Simulation summary

tetragonal V2Fe2Co2GeSi in P-4m2
functional: DFT-r2SCAN
logarithmic volume derivative of the magnetic moment: 2.10
inverse volume compressibility: 229 GPa

HfFe4P2 in P42/mnm
functional: DFT-r2SCAN
logarithmic volume derivative of the magnetic moment: 1.25
inverse volume compressibility: 159 GPa

orthorhombic Co4Sb3As in Pmm2
functional: DFT-r2SCAN
logarithmic volume derivative of the magnetic moment: 5.85
inverse volume compressibility: 124 GPa

tetragonal LaScSn in I4/mmm
functional: DFT-r2SCAN
logarithmic volume derivative of the magnetic moment: -0.06
inverse volume compressibility: 59.0 GPa

orthorhombic MnCoB3 in Cmcm
functional: DFT-r2SCAN
logarithmic volume derivative of the magnetic moment: 1.63
inverse volume compressibility: 242 GPa

V3NiIr2 in Cmmm
functional: DFT-r2SCAN
logarithmic volume derivative of the magnetic moment: 10.1
inverse volume compressibility: 252 GPa

Ca3Y5 in P4/mmm
functional: DFT-r2SCAN
logarithmic volume derivative of the magnetic moment: 0.19
inverse volume compressibility: 28.4 GPa

orthorhombic Ti2CuZn3 in Pmm2
functional: DFT-r2SCAN
logarithmic volume derivative of the magnetic moment: 1.15
inverse volume compressibility: 119 GPa

V2Se in P4/nmm
functional: r2SCAN+rVV10
logarithmic volume derivative of the magnetic moment: 2.96
inverse volume compressibility: 60.3 GPa

tetragonal NiPd2Pt2 in I4/mmm
functional: DFT-r2SCAN
logarithmic volume derivative of the magnetic moment: 0.42
inverse volume compressibility: 218 GPa

orthorhombic Sc3CuN in Cmcm
functional: DFT-r2SCAN
logarithmic volume derivative of the magnetic moment: 0.30
inverse volume compressibility: 108 GPa

hexagonal GdCuPb in P63/mmc
functional: DFT-r2SCAN
logarithmic volume derivative of the magnetic moment: -0.07
inverse volume compressibility: 67.3 GPa